Simulation summary

With r2SCAN meta-GGA, we obtain for CuMo2O7 in C2 a formation energy per atom of -1.76 eV atom⁻¹.